Computed values

formula	symmetry	case	expt.	method	remark	result
K3AgBr2	I4/mmm	-	-	r2SCAN	without LO-TO splitting	highest phonon wavenumber at q = 0 (without LO–TO splitting) 120 cm^-1
Zn2CdTeO6	R3, no. 146	-	-	HSE06	doubtful: it includes the strain energy of another functional's geometry	formation enthalpy -1.25 eV atom⁻¹
cadmium selenide (CdSe)	R3m, no. 160	with the lattice vectors of CdS	unstrained CdSe (P63mc): band gap = 1.7 eV (300 K)	DD-RSH-CAM	-	computed lowest direct bandgap 2.267 eV
GeSi4C	Cm, no. 8	-	-	r²SCAN+SOC	-	electronic density of states near the Fermi level (within about 0.2 eV) 0.048 states/eV per atom
V5Al	Cmmm, no. 65	at 15 gigapascals	-	HISS	without LO-TO splitting	highest phonon wavenumber at q = 0 (without LO–TO splitting) 440 cm^-1
Ti2TaSb	P4/mmm, no. 123	-	-	MACE-MPA-0 (machine-learned potential)	-	K0 134 GPa
NbPt3	Pm-3m	on the lattice of NbIr3	-	HSE06	-	computed band gap 0.00 eV
CaRu2GeP	I4mm, no. 107	-	-	PBEsol	-	ρ0λ within the basal plane 17.18 10⁻¹⁶ Ω m²; ρλ along the c-axis 11.44 10⁻¹⁶ Ω m²; Hill-averaged Poisson ratio 0.260; vL (polycrystal) 5.726 km/s; transverse sound velocity vt of the polycrystalline aggregate 3.261 km/s; ΘD (elastic) 423.0 K
B2PN	P-4m2, no. 115	-	-	LDA (VWN)	-	CBM effective mass 0.28 mₑ
ordered Sn0.125Si0.875	Pmm2, no. 25	-	-	PBEsol	-	computed lowest direct bandgap 0.276 eV
spinel zinc gallate	-	-	-	B1WC	-	computed band gap 4.08 eV
Ta2WCu	Fm-3m	-	-	MS2	-	electronic density of states near the Fermi level (within about 0.2 eV) 0.821 states/eV per atom; ⟨vF⟩ 3.525 10⁵ m/s
RhPdCuAl	F-43m	-	-	r²SCAN+D3(BJ)	-	electronic density of states near the Fermi level (within about 0.2 eV) 0.255 states/eV per atom; ⟨vF⟩ 6.791 10⁵ m/s
Ti3CuRh2	P4/mmm, no. 123	-	-	HSE06	without LO-TO splitting	highest phonon wavenumber at q = 0 (without LO–TO splitting) 265 cm^-1
InGa5Sb6	P-4m2, no. 115	-	-	PBEsol	-	lowest zone-centre optic mode frequency (negative when imaginary) 34.34 cm^-1; mean κ_lat (T = 300 K) 13.53 W m-1 K-1; lattice thermal conductivity perpendicular to the c axis at 300 K 14.97 W m-1 K-1; lattice thermal conductivity in the c direction at 300 K 10.65 W m-1 K-1; directionally averaged lattice thermal conductivity at 300 K without isotope scattering 13.70 W m-1 K-1
In2Ga2Sb3As	P4mm	-	-	PET-OMAD-S (machine-learned potential)	-	K0 45 GPa
CdZn3S3Te	Cm, no. 8	-	-	mBJ	-	CBM effective mass 0.25 mₑ
Rh3Al5	P-6m2, no. 187	-	-	r2SCAN	-	electrical resistivity at 300 K 12.4 uOhm cm
Hf3Fe2Ni	P4/mmm, no. 123	-	-	WC	without LO-TO splitting	highest phonon wavenumber at q = 0 (without LO–TO splitting) 227 cm^-1
Mg2GeSe4	Fd-3m, no. 227	at 4.5 gigapascals	-	r2SCAN	without LO-TO splitting	highest phonon wavenumber at q = 0 (without LO–TO splitting) 352 cm^-1
Mo2CrS2Se4	P3m1, no. 156	ε_biax = -3% in the (0001) plane, all other strains zero	-	LDA+U	not the ground state; doubtful	computed band gap 0.15 eV
Cd2Mg3ZnS2Se4	P1, no. 1	-	-	PET-MAD-S 1.6+D3(BJ) (machine-learned potential)	-	average volume per atom 24.8 Å³ per atom
CaMgSe2	R3m, no. 160	-	-	PBEsol	-	formation enthalpy -1.57 eV atom⁻¹
Pb3S2Te	P-3m1, no. 164	-	-	HSE06	-	computed lowest direct bandgap 1.009 eV
LaNiSb	F-43m	on the lattice of LuNiSb	-	WC	-	computed lowest direct bandgap 0.523 eV
V2WGe2Si4	C222, no. 21	-	-	PBEsol	-	K0 188 GPa
Cd2ZnSe2Te	P3m1	-	-	r2SCAN	-	lowest zone-centre optic mode frequency (negative when imaginary) 31.10 cm^-1; mean κ_lat (T = 300 K) 6.683 W m-1 K-1; lattice thermal conductivity perpendicular to the c axis at 300 K 6.946 W m-1 K-1; lattice thermal conductivity in the c direction at 300 K 6.157 W m-1 K-1; directionally averaged lattice thermal conductivity at 300 K without isotope scattering 6.827 W m-1 K-1
Cd2ZnS3	P3m1, no. 156	-	-	PBEsol	-	average volume per atom 22.8 Å³ per atom
Sc4GaN5	Immm	-	-	SevenNet-0 (machine-learned potential)	-	VRH shear modulus G 113.5 GPa; polycrystalline Young's modulus (Hill) 287.7 GPa; Hill-averaged Poisson ratio 0.268; vL (polycrystal) 8.659 km/s; transverse sound velocity vt of the polycrystalline aggregate 4.877 km/s; ΘD (elastic) 723.7 K
KLuPo2	P63/mmc	-	-	PBEsol	-	lowest zone-centre optic mode frequency (negative when imaginary) 21.07 cm^-1; average high-frequency dielectric constant 8.386; static refractive index n(0) averaged over directions 2.896
K4SiGeSb4	I222, no. 23	-	-	SevenNet-0 (machine-learned potential)	-	formation enthalpy -0.34 eV atom⁻¹
CoInSb	F-43m, no. 216	-	-	HSE06	-	K0 102 GPa